PBEsol ΔSCF on r2SCAN+rVV10 geometries run on pristine surface of amorphous InGaZnO4, surface Zn atom (bonded to 3 O; 1.7 Å below the adsorbate-free surface's top heavy atom) beside intact adsorbed SiMe3(NHSiMe3), coverage 0.86 × 10¹⁴ cm⁻² (remark: its lab check passed, but had no case like this; one small patch, and a learned potential made the glass; its calibration, in a metal, may not carry over; a bond of the surface opens) finished: Zn 2p3/2 core-electron binding energy (CEBE) from the adsorbate-free substrate's vacuum level on a scale anchored to one measured line = 1027.86 eV